PdTi8 (#139) by PET-MAD-S 1.6 (machine-learned potential) -> ΔHf -0.09 eV/atom
Bi2Ni2YMg (#164) by HSE06 hybrid DFT -> ΔHf -0.45 eV/atom
H2Hg2O3 (#164) by r²SCAN+D3(BJ) -> ΔHf -0.56 eV/atom
HgNaCsS2 (#119) by WC -> ΔHf -0.84 eV/atom
Ta4CN3 (#25) by LAK -> ΔHf -1.01 eV/atom
Y2Ta2GeSi (P4mm) by SOGGA11 -> ΔHf -0.70 eV/atom
2H-GaCuO2 (P63/mmc) by MS0 -> ΔHf -1.43 eV/atom
CuZn4Si (#123) by r²SCAN+SOC -> ΔHf 0.08 eV/atom
TiZr2Mg (#123) by PET-MAD-S 1.6 (machine-learned potential) -> ΔHf 0.05 eV/atom
AlNb2TiC2 (#194) by rev-vdW-DF2 (remark: doubtful: it includes the strain energy of another functional's geometry) -> ΔHf -0.73 eV/atom
Ba2ZnIn (P4/mmm) by mBEEF -> ΔHf -0.33 eV/atom
Sn3Te2Se (#164) by GGA-PBEsol -> ΔHf -0.34 eV/atom
NaK2P (#216) by WC -> ΔHf -0.23 eV/atom
AgCuGa2TeS3 (Cm) by r²SCAN+SOC (remark: doubtful: it includes the strain energy of another functional's geometry) -> ΔHf -0.54 eV/atom
VW2NbSi4 (Pmm2) by GGA-PBEsol (remark: doubtful: it relaxed to a cell whose proportions differ from the given one's by over 8%) -> ΔHf -0.24 eV/atom
Al2Ga2NP3 (#5) by RPA@r²SCAN -> ΔHf -0.67 eV/atom
W2Mo2S7Se (P3m1) by PET-OMAD-S+D3(BJ) (machine-learned potential) -> ΔHf -1.01 eV/atom
Ga2AlLa3Ba3Si3 (#5) by mBEEF (remark: doubtful: it includes the strain energy of another functional's geometry) -> ΔHf -0.51 eV/atom
Pd8Si3Ge (#107) by r²SCAN+SOC -> ΔHf -0.58 eV/atom
Hg2MgSe3 (#36) by optB86b-vdW (remark: doubtful: it includes the strain energy of another functional's geometry) -> ΔHf -0.49 eV/atom
Sn3Ti2S10 (#164) by r²SCAN+D3(BJ) -> ΔHf -0.97 eV/atom
CuCdLa2 (#38) by r²SCAN+D3(BJ)-ATM+SOC -> ΔHf -0.16 eV/atom
TiHfSi (#139) by r²SCAN+rVV10 (remark: doubtful: it includes the strain energy of another functional's geometry) -> ΔHf -0.77 eV/atom
AuBa2N (#166) by r2SCAN meta-GGA -> ΔHf -0.71 eV/atom